CsVP2S7 (space group C2, monoclinic)
functional: DFT-r2SCAN
net magnetic moment: 0.18 μB per atom

Nb4WSi3 (space group I4/mcm, tetragonal), (101)-oriented surface, 6.7 Å slab
functional: HISS
remark: doubtful: it includes the strain energy of another functional's geometry
surface energy: 2.62 J/m²

ScRh6As4 (space group P-6m2, hexagonal), neutral Rh vacancy (V_Rh) (11-fold site), 33 atoms per supercell, pure elements as reference
functional: DFT-r2SCAN
formation energy: 0.77 eV

Sc4Rh2Ga (space group R-3m, rhombohedral), Zn substitutional on Ga (Zn_Ga), 1 out of 4
functional: DFT-PBEsol
density of states within about 0.4 eV of the Fermi level: 0.683 states/eV per atom

Ba3Sr3BiSb2Cl3 (space group Cm, monoclinic)
functional: rMS-RPBEl
remark: doubtful: it includes the strain energy of another functional's geometry
formation energy: -1.54 eV per atom

SbSe (space group C2/m, monoclinic)
functional: r²SCAN+D3(BJ)
formation energy: -0.15 eV per atom

SrCuP (space group P-6m2), neutral He interstitial, 24-atom cell, from the pure elements
functional: DFT-r2SCAN
formation energy: 0.95 eV

Ga5AlP4As2 (space group Cm), neutral Ga vacancy (next to 1 As and 3 P), 36-atom cell
functional: DFT-r2SCAN
mean outward shift of the defect site's first shell of neighbours: -0.088 Å
largest shift of a host atom: 0.257 Å

Ca3Mg2In2, slab cut parallel to the (001) plane, ~10 Å thick, indexed on the ordered crystal's axes, outermost Ca replaced by Sr
functional: vdW-DF2
density of states within about 0.2 eV of the Fermi level: 0.726 states/eV per atom

TiAu2 (space group I4/mmm, tetragonal), Mg substitutional on Au (Mg_Au), 25% Mg doping
functional: WC
remark: doubtful: the cells may differ in a second way, such as a distortion that only some of them made, so their differences needn't come from the stated change
density of states within about 0.4 eV of the Fermi level: 0.790 states/eV per atom
spin polarisation near the Fermi level: 24.91 %
net spin moment of the cell: 1.595 μB
largest spin moment on one atom: 0.754 μB

WOI3 (space group P42/mnm), neutral Cu interstitial, 40-atom cell
functional: rVV10
remark: doubtful: the run may have ended in a false, metastable or unconverged electronic or spin state
spin polarisation near the Fermi level: 17.93 %
net spin moment of the cell: 6.895 μB

Zn4Al3 (space group P6_3/m, hexagonal), neutral Zn vacancy (V_Zn) (next to 3 Al and 9 Zn), supercell of 28 atoms
functional: DFT-HSE06
density of states within about 0.4 eV of the Fermi level: 0.313 states/eV per atom

AlBNP (space group R3m, rhombohedral), Zn substitutional on Al (Zn_Al), 1 out of 13
functional: r²SCAN+rVV10
theoretical widest gap near the Fermi level: 0.999 eV
theoretical gap between filled and empty levels: 0.000 eV

Ta2V4FeIr (space group Pm)
functional: DFT-PBEsol
bulk modulus: 243 GPa

YIr2O6 (space group P-31m, trigonal)
functional: DFT-PBEsol
remark: not the ground state
lowest optical phonon at the zone centre (negative if imaginary): 134.2 cm⁻¹

HfVMn4 (space group F-43m, cubic), Zr substitutional on Hf (Zr_Hf), 1 out of 4
functional: DFT-PBEsol
lattice constant a: 6.704 Å
mean distance from the doped site to its 16 nearest neighbours: 2.819 Å
change in volume per atom: 0.264 %